| formula | symmetry | system | functional | mean distance to the nearest neighbour [Å] | mean distance from the Zr site to its 3 nearest neighbours [Å] |
|---|---|---|---|---|---|
| ZrNbC | R3m, no. 160 | at the lattice parameters of TiNbC | r²SCAN | 2.155 | 2.225 |